formula & space group & case & functional & frequency below which heat is carried in 100 nm grains (50%) [cm-1] & frequency below which heat is carried in 100 nm grains (90%) [cm-1] \\
\hline
MnTa2S6 & C2/m & at 300 K & r²SCAN+rVV10 & 67 & 188 \\
HfBa2O2S2 & I4/mmm & at 300 K & r2SCAN & 91 & 305 \\
InMg2PN4 & Pmn21 & at 300 K & r2SCAN & 106 & 314 \\
Y3O8Se2Cl & Pnma & at 600 K & r2SCAN & 56 & 385 \\